Calculated properties

Calculations on the (011) facet of potassium aurate [Pmmm, orthorhombic] (O-terminated, with KAu beneath) with DFT (r2SCAN) yield a filled surface states above valence top of 0.17 eV and a tensile surface stress averaged over directions of 0.0 N/m.
Calculations on Zr at the La position (Zr(La)) in LaPS4 [I4_1/acd, tetragonal] (site 8a at 0 0.25 0.38) with r2SCAN+rVV10 with HSE06 band edges yield a unpaired electrons (charge +1) of 0.00, a unpaired electrons (charge 0) of 1, a unpaired electrons (charge -1) of 0.00 and a unpaired electrons (charge -3) of 0.00.
With r2SCAN with HSE06 band edges, we obtain for a C-site vacancy (V(C)) in silicon carbide [P3m1, trigonal] (site 1c at 2/3 1/3 0.95, in the growth that favours it most) a formation energy with Fermi level in mid gap of 3.39 eV.
Calculations on Si on Al's site in YAG (Y3Al5O12) [Ia-3d] (site 24d at 0.38 0 0.25, in the growth that favours it most) with r2SCAN with HSE06 band edges (remark: further charges may be stable) yield a formation energy with Fermi level at valence band top (charge +1) of -4.43 eV.
With r2SCAN with HSE06 band edges, we obtain for F at the O position (F(O)) in kieserite (MgSO4·H2O) (site 4e at 0 0.88 0.25) a transition level above valence band (+1/-1) of 3.88 eV and a transition level below conduction band (+1/-1) of 3.79 eV.
Calculations on a neutral Fe-site vacancy (V(Fe)) in FeScSi [Pnma, orthorhombic] (Fe-rich) with DFT (r2SCAN) yield a formation energy of 1.9 eV.
Calculations on the (01-12) facet of Bi2Se [P-3m1, trigonal] (Bi-terminated, with Bi and Se beneath) with r2SCAN+rVV10 yield an outer atoms move out from slab middle (Bi) of -0.35 Å.
With r2SCAN+rVV10 with HSE06 band edges, we obtain for N at the O position (N(O)) in barium hydroxide iodide [Pnma, orthorhombic] (in the growth that favours it most) a formation energy with Fermi level in mid gap of 3.23 eV.
Calculations on the (101) facet of orthorhombic TiGd2O5 (O-terminated, with Ti beneath) with DFT (r2SCAN) yield a surface energy of 1.1 J/m2.
With hybrid DFT (HSE06), we obtain for Al at the Zn position (Al(Zn)) in InZn3CuS5 [P1, triclinic] (site 1a at 0.0 0.2 0.4) a transition level above valence band (+1/0) of 2.14 eV and a transition level below conduction band (+1/0) of 0.03 eV.
With DFT (r2SCAN), we obtain for a substitutionally disordered alloy of In0.75Sc1.25O3 [Ia-3, cubic] a volume of 12 Å³/atom.
Calculations on the (010) facet of sodium tetrabromogallate [Pnma, orthorhombic] (terminated by a half layer of Br, with NaGaBr2 beneath, from the bulk band edges) with hybrid DFT (HSE06) yield an electron affinity of 3.4 eV.